Relaxed structures from a DFT study of an ordered alloy with Al on 1 of 4 Ga sites in GaAs (F-43m); neutral Ga3AlAs4 cell of symmetry P-43m, in shear on (111) along [11-2]

They can include metastable forms, forms that only their symmetry keeps from distorting, and reference structures, such as a clean host or a free molecule. Many lattices were held, and may come from another functional.

The crystal with its guest (Ga3AlAs4), relaxed in r2SCAN with the lattice free:
{"group": "P-43m", "cell": {"a": 5.672}, "sites": [["Al", "1b", 0.5, 0.5, 0.5], ["As", "4e", 0.2503, 0.2503, 0.7497], ["Ga", "3d", 0, 0, 0.5]]}
